Computed values

At the rev-vdW-DF2 level, SiH2I on Si-terminated tetragonal MoSi2(112) with 8.1 preadsorbed Cl atoms per nm² (surface cell area 1.24 nm²) (remark: the surface itself rearranges; the layer rearranges into a lower form than its reference; the layer has a lower arrangement that the search missed; may include a further rebuilding of the surface) shows a shortest bond from adsorbate Si to surface Si of 2.41 Å, a longest Si-H bond length within the adsorbate of 1.49 Å and a Si-I bond length within the adsorbate of 2.47 Å.
According to r²SCAN, Si-site N at the C core of the vacancy-type Frank partial dislocation in hexagonal carborundum in P63mc (4H polytype, b = 1/4[0001], line direction ⟨11-20⟩, fault plane (0001), lowest-energy core found, one defect every 12.3 Å along the line) (remark: not checked against measurements) has a transition level above the bulk valence band (+1/0, at the core) of 1.27 eV, a transition level above the bulk valence band (0/-1, at the core) of 1.67 eV, a transition level above the bulk valence band (+1/0, in the bulk) of 1.33 eV and a transition level above the bulk valence band (0/-1, in the bulk) of 1.83 eV.
According to harmonic transition-state theory on r2SCAN+rVV10//rev-vdW-DF2, the reaction Ir(CH2CHCHCH2)(Cp)* → Ir(CH2CHCCH2)(Cp)* + H* on Ir(111) precovered with 5.6 CO per nm² (1.61 nm² cell) (remark: the same calculation in rev-vdW-DF2 missed its lab check on clean surfaces' barriers; the barrier may be too low, as DFT didn't follow the whole path; the saddle is mainly another motion than the bond's breaking; may be too fast, as any rise to the separated fragments isn't counted) has a log10 of the forward rate constant in s⁻¹ (200 °C) of 11.0, a log10 of the forward rate constant in s⁻¹ (300 °C) of 11.3 and a log10 of the forward rate constant in s⁻¹ (400 °C) of 11.6.
According to r2SCAN molecular dynamics, one impact of a neutral 50 eV Ne atom on bare (-111)-oriented monoclinic HfO2 surface (perpendicular impact, aimed 0.80 Å laterally from an O atom lying 1.2 Å beneath the top and 1.59 Å from a Hf atom 1.2 Å beneath the top, 0 K slab) (remark: one trajectory, not a mean) has a greatest depth of the Ne (below the host's highest atom, negative above it) of 3.45 Å, a closest approach of the projectile to any Hf atom of 1.58 Å, a closest approach of the projectile to any O atom of 1.27 Å, a greatest recoil energy of any of the slab's O atoms of 18.07 eV and a greatest recoil energy of any of the slab's Hf atoms of 1.54 eV.
According to detailed balance with unit sticking on rev-vdW-DF2, C2H4 adsorbed on η2-CuAl(001) terminated by Al and Cu (axes b < c < a) (remark: this method missed its lab check on binding energies) has a log10 of the desorption rate constant in s⁻¹ (200 °C) of 2.6, a log10 of the desorption rate constant in s⁻¹ (300 °C) of 5.0 and a log10 of the desorption rate constant in s⁻¹ (400 °C) of 6.7.
At the r2SCAN with HSE06 band edges level, Gd on Hf's site in HfZrO4 in P21 (an ordered alloy) (remark: the carriers may be the host's own; a charge may not be stable; this method missed its lab check) shows a highest stable charge of 1 e.
According to rev-vdW-DF2, the reaction CH3NH* → CH3* + NH* on Al/Cu-terminated θ-CuAl2(101) (remark: this method missed its lab check) has an activation barrier from the adsorbed reactant of 2.05 eV.
According to RPBE ΔSCF on r2SCAN+rVV10 geometries, a surface Ta atom (bonded to 10 Ta, and to 3 C of the adsorbate; 0.2 Å above the adsorbate-free surface's top heavy atom) beside the adsorbed product of the step RuCp2 → Ru(C5H5)* + C5H5* on adsorbate-free Ta (110) facet (coverage 0.81 × 10¹⁴ cm⁻²) (remark: its lab check passed, but had no case like this; the product may have lower forms) has a core-level Ta 4f7/2 binding energy (from the Fermi level, calibrated to one measured line) of 22.02 eV and a core-level Ta 4f7/2 binding-energy shift (relative to the substrate's own line) of 0.46 eV.
At the LAK ΔSCF on r2SCAN geometries level, an O atom (neighbours Ga at 1.88 Å (which has 4 O), Zn at 2.09 Å (4 O), In at 2.21 Å (5 O), Ga at 2.23 Å (5 O); 2.1 Å from the defect) at an O vacancy (charge +2; the missing O was bonded to 1 In and 2 Ga; nearest metals In at 2.0 Å, Ga at 2.3 Å, Ga at 2.5 Å, Ga at 3.5 Å and Ga at 3.7 Å) in amorphous In-Ga-Zn oxide (In:Ga:Zn = 2:3:1) (remark: not checked against measurements; a learned potential made the glass; includes a lasting rearrangement of the glass; without the cell's charged background, about 0.2 eV higher per unit of positive charge) shows a core-level O 1s binding-energy shift (relative to its element's mean in the defect-free film) of 1.21 eV.
At the RPBE//rev-vdW-DF2 level, the reaction cyclo[C(CH3)CH2CH2CHCH]* → MeCpH* + H* on Si-terminated HfSi(210) (axes b < c < a) (MeCpH: 1-methylcyclopentadiene) shows an activation barrier from the adsorbed reactant of 0.69 eV.
At the r2SCAN+rVV10 on rev-vdW-DF2 geometries level, an ordered monolayer of the amine C4H11N (R-NH2 → RNH2*, R = butyl) on Au(111) (clean surface) (2-molecule cell, 5.49 molecules/nm²) (remark: not checked against measurements; without the herringbone reconstruction) shows a work function of the uncoated surface of 5.28 eV.
At the HSE06 ΔSCF on HSE06+D3(BJ) geometries level, a Hf atom (bonded to 5 O at 1.93 to 2.12 Å; 2.5 Å from the defect's centre; 2.0 Å into the amorphous HfO2 from the interface) at an O vacancy (charge +2; 2.1 Å into the amorphous HfO2 from the interface) in a stack of amorphous HfO2 on monolayer WS2 (remark: atoms' shifts narrowly missed their lab check; one small model of the interface; includes a wider rearrangement of the stack; the frozen core made Hf's shifts 21% too large in test molecules) shows a core-level Hf 4f binding-energy shift (relative to the mean line inside the amorphous HfO2 without the defect) of 0.24 eV.
According to r²SCAN, a complex of silicon on the aluminum site and hydrogen in an interstitial position in theta-aluminum(III) oxide (charge 0, C1 symmetry, local vibrational mode: the 3rd highest of 3, a bend or wag of H across its bonds to Si and Al) has a share of the mode's kinetic energy (on the defect's H) of 0.94 and a share of the mode's kinetic energy (on an O 1.70 Å from the defect's Si) of 0.03.
According to TASK, the Al-on-Si substitutional center near the interface of SiO2 with the polar basal planes of 4H-SiC (3.2 Å into 4H-SiC from interface 1 (Si face, (0001), 4H-SiC/SiO2), site bonded to 4 C) (remark: one site in one model; shallow levels aren't counted) has a stable charge across the gap of 4H-SiC of -1 e.
According to r²SCAN, a complex of nitrogen on the phosphorus site and a missing phosphorus atom in ZB indium monophosphide (charge state +3) has a Bader charge of In (one atom 1.7 Å from the defect's centre) of 0.93 e, a Bader charge of In (mean over 2 atoms 3.1 Å from the defect's centre) of 0.97 e, a Bader charge of P (mean over 3 atoms 3.5 Å from the defect's centre) of -0.81 e, a Bader charge of In (mean over 2 atoms 3.8 Å from the defect's centre) of 0.76 e, a Bader charge of In (one atom 4.2 Å from the defect's centre) of 0.93 e and a Bader charge of P (mean over 2 atoms 4.6 Å from the defect's centre) of -0.81 e.
At the rev-vdW-DF2 level, Al(CH3)3 adsorbed on Al-terminated γ-TiAl(110) precovered with 17.5 Al per nm² (surface cell area 1.37 nm²) (remark: this method missed its lab check on clean surfaces; an adsorbed state may be short-lived) shows an adsorption energy (negative if bound) of -0.85 eV and a change in adsorption energy from the clean surface (positive if weaker) of 0.13 eV.
According to r²SCAN, Li on Ga's site next to interstitial F in wurtzite GaN in P63mc (net spin 1 μB at charge -2 and 0 μB at charge -3) (remark: the pair isn't bound at some charges; such energies were too low in their lab check) has a vertical photoionization energy (electron release from charge -3) of 1.23 eV and a vertical emission energy if radiative (hole capture at charge -3) of 1.13 eV.
At the r²SCAN level, vacancy-assisted indium migration in hexagonal tantalum diboride in P6/mmm (replacing tantalum, with a tantalum-site vacancy as its partner) (remark: this method missed its lab check; the ideal crystal is unstable in this method) shows an activation energy of diffusion at a fixed vacancy concentration of 5.56 eV.
At the r2SCAN+rVV10 on rescaled r2SCAN geometries level, phosphorus in an interstitial position in cubic titanium(III) nitride in Fm-3m (most stable configuration, P on the site of a displaced N atom, 6 Ti and 2 N neighboring P, host N left off lattice positions, P from PH3 with H2 evolution) (remark: not checked against measurements; the small cell strains the interstitial, raising its energy) shows a solution energy (without zero-point energy) of 8.36 eV and a solution energy (with zero-point energy from r2SCAN) of 8.21 eV.
At the BEEF-vdW on rev-vdW-DF2 geometries level, an ordered monolayer of the carboxylic acid C13H26O2 (R-COOH → RCOO* + ½ H2, R = dodecyl) on bare Pt(111) (5 molecules per nm², 1 per cell) (remark: not checked against measurements) shows a reaction energy per molecule (from the uncoated surface and the gas, negative if favourable) of -0.52 eV and a work function of the uncoated surface of 5.92 eV.
At the r2SCAN+rVV10 with PBEsol's Born charges and ε∞ level, RP Ca4Zr3O10 ((001) film at +2% biaxial strain, space group Pc, the ideal Ruddlesden-Popper cell's axes a ≤ b, single domain at 0 K and fixed strain) (remark: not checked against measurements; the Ruddlesden-Popper cell can't hold tilts that may lower it) shows a lowest principal static permittivity of 21.5, a middle principal static permittivity of 32.1 and a highest principal static permittivity of 33.0.
At the r²SCAN level, migration of the fluorine interstitial in hexagonal hafnium metal in P63/mmc (remark: not checked against measurements) shows a migration barrier for diffusion in three dimensions (without zero-point energy) of 1.47 eV and a migration barrier for diffusion in three dimensions (with zero-point energy) of 1.47 eV.
At the DD-PBE0 on HSE06 geometries level, a complex of chlorine on the oxygen site and strontium on the zirconium site in monoclinic zirconium(IV) oxide in P21/c (charge -2, spin 1/2, on the O site with 3 Zr at a mean 2.09 Å, about C1 symmetry, nucleus: Zr with 7 O at 2.05 to 2.27 Å, 5.57 Å from the atom with the most spin) (remark: hardly checked against measurements for such a metal; much of the isotropic part may be the PAW potential's error; the isotropic part is numerically unsure by about 3 MHz; the orbital term is left out, and may be large; the isotropic part lacks core polarization) shows an isotropic ⁹¹Zr hyperfine coupling a of -5.64 MHz.
At the PBEsol on r2SCAN geometries level, the recoil ejection of AlCl from the surface of (111) surface of aluminum, initially bare, with 3.6 chlorine atoms added per square nanometer (kick along the outward normal to the group fragment of 1 Al and 1 Cl as a whole, which has 2 Al-Al and 2 Al-Cl bonds to the surface and whose Al lies 1.65 Å below the highest atom, 0.83 nm² cell at 0 K) (remark: the same calculation in r2SCAN missed its lab check on differences between elements' cohesive energies) shows a frozen-atom removal energy (to take neutral fragment of 1 Al and 1 Cl far away with every atom frozen) of 2.99 eV.
At the PBE0-D3(BJ) on r2SCAN+rVV10 geometries level, the reaction C=C + HBr → C(Br)-CH of one molecule with one C=C bond in hydrogenated amorphous carbon with 36 atomic percent hydrogen (simulated as C96H54) (at one 1.35 Å bond picked for a low transition state, with the attacked C bonded to 1 H and 2 C, and the double bond's other C to 1 H and 2 C at angles of 118° and 125° to the bond) (remark: not checked against measurements; the glass is a bond-switching model; the molecule is no longer intact at the start) shows an energy of the molecule beside the bond before it reacts (relative to the free gas and the empty glass) of -0.55 eV.
At the PBEsol on HSE06 geometries level, a complex of hafnium on the lanthanum site and a missing oxygen atom in A-lanthanum sesquioxide (charge 0, spin 1/2, on the O site with 4 La at a mean 2.39 Å, about Cs symmetry, nucleus: La with 6 O at 2.34 to 2.76 Å, 3.86 Å from the atom with the most spin) (remark: this charge is never the stable one) shows a net spin on the atom (in its Voronoi cell) of 0.077 electrons.
According to rev-vdW-DF2, chlorine transfer to the surface (SiHCl3* → SiHCl2* + Cl*) on Si-terminated NbSi2(10-12) with an initial Si adatom density of 13.7 nm⁻² (surface cell area 1.53 nm²) (remark: not checked against measurements; the surface itself rearranges; the layer has a lower arrangement that the search missed) has a reaction energy (each species adsorbed separately) of -0.99 eV.
At the ωB97M-V//r2SCAN+rVV10 level, the ligand transfer F* + NbCl5 → Cl* + NbFCl4, which hands Cl to a top Al atom (originally bonded to 5 F) on α-AlF3(01-12), five-coordinated site (1.92 nm² surface cell) (remark: r2SCAN+rVV10 missed its lab check on barriers; no saddle was found; the ligand ends on another atom) shows an activation barrier (from the adsorbed state) of 1.78 eV.
At the r2SCAN with a full core hole level, a random O atom in amorphous In-Ga-Zn oxide (In:Ga:Zn = 3:2:1) (defect-free) (remark: such values missed their lab check; a learned potential made the glass) shows a centroid of the O K-edge absorption (over 528 to 548 eV, with 1 eV broadening, calibrated to ZnO's measured peak, mean over 64 sites) of 538.50 eV, a centroid of the O K-edge absorption (over 528 to 548 eV, with 1 eV broadening, calibrated to ZnO's measured peak, lowest of 64 sites) of 537.93 eV, a centroid of the O K-edge absorption (over 528 to 548 eV, with 1 eV broadening, calibrated to ZnO's measured peak, highest of 64 sites) of 539.02 eV, a scatter (1σ) of the centroid of the O K-edge absorption (over 64 sites) of 0.24 eV, a centroid of the O K-edge absorption (over 528 to 548 eV, with 1 eV broadening, calibrated to ZnO's measured peak, mean over the 16 sites where it's bonded to 2 In and 1 Ga) of 538.35 eV and a centroid of the O K-edge absorption (over 528 to 548 eV, with 1 eV broadening, calibrated to ZnO's measured peak, mean over the 6 sites where it's bonded to 2 In and 2 Ga) of 538.50 eV.
According to r2SCAN+rVV10 on r2SCAN geometries, one impact of a neutral 25 eV Xe atom on clean Si(100)-p(2×2) with buckled dimers (θi = 0° from the normal, aim point 0.1 Å off the topmost Si, impact parameter b = 0.10 Å (top Si) and 1.82 Å (Si, 1.4 Å deep), T_slab = 0 K, at peak projectile force F_max) (remark: not checked against measurements; one trajectory, not a mean) has a potential energy (relative to the slab at rest and the projectile far away) of 4.02 eV.
According to HISS, an O vacancy with 2 N in place of 2 O beside it near the interface of monoclinic HfO2(001) on amorphous SiO2 (0.7 Å from interface 1 in m-HfO2) (remark: one site in one model; a metastable level in HSE06; involves a charge at which two N have bonded as N2 or its anion; the defect moves or rebonds away from this site; the same calculation in HSE06 missed its lab check) has a transition level above valence band of monoclinic HfO2 (+5/+4) of 2.58 eV.
According to r²SCAN, near-interface N_O in an a-HfO2/a-In3GaZn2O8 stack (distance to interface 1 = 6.4 Å, in a-In3GaZn2O8, nearest neighbors 1 × Ga, 2 × In, 1 × Zn) (remark: one site in one model; a metastable level in HSE06; the glass itself may hold the carrier; includes a wider rearrangement of the stack; the same calculation in HSE06 missed its lab check) has a transition level above valence band of amorphous In3GaZn2O8 (+3/+2) of 0.34 eV, a transition level above valence band of amorphous In3GaZn2O8 (+2/0) of 0.89 eV and a transition level above valence band of amorphous In3GaZn2O8 (+1/0) of 0.35 eV.